baddeleyite (zirconium oxide), calcium-on-zirconium substitution next to a titanium-on-zirconium substitution, charge -1, spin 1/2, about C1 symmetry, nucleus: Zr with 7 O at 1.99 to 2.35 Å, 2.19 Å from the atom with the most spin / r²SCAN on HSE06 geometries (remark: this charge is never the stable one; the isotropic part lacks core polarization; in a test radical the isotropic part was over 25% off the all-electron value) / axial ⁹¹Zr hyperfine coupling b (A∥ = a + 2b) -0.61 MHz
HfZrO₄ (hafnium zirconate) in Pc, No. 7, fluorine-on-oxygen substitution next to a nitrogen-on-oxygen substitution, polar orthorhombic phase, Hf and Zr in alternate (001) planes, charge -1, spin 1/2, on the O site with 1 Hf and 2 Zr at a mean 2.11 Å and the O site with 2 Hf and 2 Zr at a mean 2.19 Å, about C1 symmetry, nucleus: Zr with 7 O at 2.08 to 2.21 Å, 3.31 Å from the atom with the most spin / r²SCAN on HSE06 geometries (remark: hardly checked against measurements for such a metal; the orbital term is left out, and may be large; the isotropic part lacks core polarization; in a test radical the isotropic part was over 25% off the all-electron value) / axial ⁹¹Zr hyperfine coupling b (A∥ = a + 2b) -3.75 MHz